With PET-OMat-S (machine-learned potential), we obtain for Ba2LaRuO6 [R-3, no. 148] (+2% uniaxial strain along [11-20], other dimensions held) (remark: not the ground state) a lowest zone-center optical phonon frequency (negative if imaginary) of 33.08 cm-1.